Computed values

| Crystal | Symmetry | Theory | ΔH$_f$ [eV/atom] |
|---|---|---|---|
| HfWS$_4$ | P$\bar{6}$m2, #187 | HSE06+D3(BJ) | -1.23 |
| PbAgBaNaSe$_4$ | I$\bar{4}$, #82 | PBEsol | -0.80 |